Simulation summary

Cu in place of one Si atom 2.5 Å below the Ni/Si-terminated NiSi(111) surface, axes b < a < c
functional: rev-vdW-DF2
remark: run without spin, though it may be magnetic
height of Cu above the clean surface's top atoms: -2.36 Å
displacement of Cu from the lattice site: 0.12 Å
distance from Cu to the nearest Ni: 2.41 Å
distance from Cu to the nearest Si: 2.57 Å
Bader charge of Cu: 0.04 e
largest displacement of a host atom: 0.33 Å

reaction MoH(NH2)Cp2* → Mo(NH2)Cp2* + H* on Mo/N-terminated β-Mo2N(001)
functional: RPBE//rev-vdW-DF2
remark: this method puts whole depositions too far uphill
reaction energy (each species adsorbed separately): 0.08 eV

a-InGaZnO (In:Ga:Zn = 5:1:6), In atom (bonded to 6 O; 3.06 Å from the defect) at interstitial H (charge -1; as a hydroxyl; nearest metals Zn at 2.3 Å, Zn at 2.4 Å, In at 2.7 Å, In at 2.7 Å and In at 3.1 Å)
functional: r²SCAN
remark: such values missed their lab check, which had only other elements; a learned potential made the glass; metals trap two of the electrons, and in HSE06 such forms are almost never as stable as charge +1; includes a lasting rearrangement of the glass
quadrupole coupling C_Q of ¹¹⁵In: -198 MHz
field-gradient asymmetry η: 0.37

α-cristobalite SiO2(101) with single silanols (one OH per surface Si) at 4.9 per nm², reaction Mo(CO)6 → Mo(CO)5* + CO (neutral ligand's displacement), periodic surface cell, 1.63 nm²
functional: transition-state theory on rev-vdW-DF2//r²SCAN+rVV10
remark: not checked against measurements
log10 of the rate constant of crossing the barrier in s⁻¹ (from the adsorbed state, 300 °C): 1.2
log10 of the rate constant of crossing the barrier in s⁻¹ (from the adsorbed state, 400 °C): 2.9